Ni₄Pd₂Co₃Fe₃ (space group Cm, monoclinic)
functional: SevenNet-l3i5 (machine-learned potential)
Hill shear modulus: 73.14 GPa
E_Hill: 193.2 GPa
Poisson's ratio from the Hill-averaged bulk and shear moduli: 0.321
v_L (polycrystal): 5.407 km/s
transverse elastic wave velocity in the polycrystal: 2.778 km/s
elastic-constant Debye temperature T_D: 409.6 K